Calculated properties

- hydrogenated amorphous carbon with 36 atomic percent hydrogen (simulated as C96H54), reaction C=C + H2O → C(OH)-CH of one molecule with one C=C bond, at one 1.33 Å bond picked as typical, with the attacked C bonded to 3 C, and the double bond's other C to 3 C at angles of 108° and 125° to the bond, in the product: r2SCAN+rVV10 (remark: the glass is a bond-switching model) Bader charge of the attacked C 0.49 e, Bader charge of the double bond's other C 0.00 e, Bader charge of the molecule's O -1.12 e, Bader charge of the transferred H 0.04 e